First-principles data

LiNbRhTl (space group F-43m, cubic) by PBEsol => ΔHf -0.2 eV/atom